Crystal  System  Functional  Remark  Result
GaN  pair made of Si at the Ga position and a Ga vacancy defect, charge -2, C1 symmetry, local vibrational mode: the 3rd highest of 6 found about its light atoms, mainly a stretch of N-Si  RPBE at r2SCAN's lattice  the defect has a further local mode, which wasn't calculated; may lie within the host's longitudinal optical band  mode frequency (harmonic) 743 1/cm
otherwise H-terminated Si(110)  band of the rock of GeH3 bonded to Ge (2 modes per cell) at the reacting site after the step Ge2H6(g) → GeH3* + GeH3* (at two bonded surface atoms (bare Si and bare Ge)), slab model with a cell area of 1.3 nm²  rev-vdW-DF2  the product may have lower forms  intensity-weighted mean harmonic frequency 446 1/cm
Q³ α-cristobalite SiO2(101) surface (4.9 SiOH nm⁻²)  band of the C-C stretch of CH3 bonded to C (the lower in wavenumber of 2 such; 3 modes per cell) at the reacting site after the step O-H* + Hf(OiPr)4 → O-Hf(OiPr)3* + iPrOH, slab model with a cell area of 1.6 nm²  rev-vdW-DF2  such values missed their lab check in r2SCAN+rVV10; the product may have lower forms  intensity-weighted mean harmonic frequency 818 1/cm
GaAs  pair made of B at the Ga position and an interstitial H atom, charge +1, Cs symmetry, local vibrational mode: the 3rd highest of 6  HSE06 at r2SCAN's lattice  the structure may be metastable in r2SCAN  harmonic wavenumber for a supercell of 64 lattice sites with single-k-point sampling 539 1/cm
amine-functionalized monoclinic HfO2(001) (3.8 bridging NH2 per nm², 3.8 bridging OH per nm²)  gain peak (mostly the O-H stretch of hydrogen-bonded OH bonded to two Hf) in the infrared difference spectrum (after less before, reacting groups only, field normal to the surface, 20 cm-1 line width) of the step N-H* + MoO2Cl2 → N-MoO2Cl* + HCl, slab model with a cell area of 1.1 nm²  r2SCAN+rVV10  such values missed their lab check in r2SCAN+rVV10; the product may have lower forms  harmonic normal-mode frequency 2834 1/cm
dimerized Ge(100)-(2×1) slab with one Ge–OH and one Ge–H bond per dimer (all Ge–OH on the same side of the row)  band of the Ge-O stretch of OH bonded to Ge (3 modes per cell) at the reacting site after the step O-H* + SiMe3(NMe2) → O-SiMe3* + HNMe2, slab model with a cell area of 1.3 nm²  PBEsol  the product may have lower forms  intensity-weighted mean harmonic frequency 631 1/cm
β-Si3N4(0001) functionalized with NH2 at 6.0/nm² and NH at 6.0/nm²  band of the N-H stretch of hydrogen-bonded NH2 bonded to Si (the lower in wavenumber of 2 such; one mode per cell) at the reacting site before the step N-Hf(NH2)(NMe2)2* + NH3 → N-Hf(NH2)2(NMe2)* + HNMe2 (earlier: Hf(NMe2)4 binds at N-H and loses NMe2 as HNMe2, then NH3 replaces the grafted group's NMe2 with NH2, releasing HNMe2), slab model with a cell area of 1.5 nm²  r2SCAN+rVV10  such values missed their lab check in r2SCAN+rVV10  harmonic normal-mode frequency 3293 1/cm; harmonic wavenumber after deuteration (H → D) 2395 1/cm
clean Mo(110)  band of the in-plane vibration of H bonded to three Mo (mixed with the up-and-down vibration of H bonded to three Mo; 2 modes per cell) at the reacting site before the step SiH3* → SiH2* + H* (earlier: SiH4 dissociates at its bond to H), slab model with a cell area of 1.1 nm²  PBEsol  such values missed their lab check in r2SCAN+rVV10  intensity-weighted mean harmonic frequency 775 1/cm
Ru(0001) with hcp-site O at one-quarter-monolayer coverage in a (2×2) arrangement  band of the antisymmetric Ru-O stretch of O bonded to three Ru and Si (one mode per cell) at the reacting site after the step SiMe3(NMe2) → SiMe3* + NMe2*, slab model with a cell area of 1.0 nm²  rev-vdW-DF2  such values missed their lab check in r2SCAN+rVV10; the product may have lower forms  harmonic normal-mode frequency 319 1/cm